* aqueous reaction of H3PO4 with Si(NH2)(OH)2–NH2 (a molecular model of silicon nitride) to cleave the Si–N linkage, 3 additional explicit water molecules, 1 M etchant, associative mechanism: r2SCAN-D4/SMD//B3LYP-D4 (remark: this method missed its lab check) second-intermediate free energy referenced to the free reactants (adduct, 25 °C) -28.3 kJ/mol, Int3 adduct free energy vs. free reactants (25 °C) -77.3 kJ/mol